DFT results

| compound | case | method | remark | result |
|---|---|---|---|---|
| O vacancy in the interfacial region between Al2O3 and the As-terminated In0.5Ga0.5As(001) substrate | 3.6 Å into the amorphous Al2O3 from interface 2, the lower As-terminated (001) face of In0.5Ga0.5As against Al2O3, at a site bonded to 3 Al | HISS | one site in one model; a metastable level in HSE06; includes a wider rearrangement of the stack; not converged with the cell's size; the same calculation in HSE06 missed its lab check | transition level above valence band of In0.5Ga0.5As (+1/0) 0.36 eV |
| an In vacancy near the interface of pseudomorphic In0.5Ga0.5As on InP(001) | 8.1 Å into the In0.5Ga0.5As from interface 1, at a site bonded to 4 As | HISS | one site in one model; a metastable level in HSE06; the defect moves or rebonds away from this site; the same calculation in HSE06 missed its lab check | transition level above valence band of In0.5Ga0.5As (+3/+2) 0.45 eV; transition level above valence band of In0.5Ga0.5As (0/-1) 0.24 eV |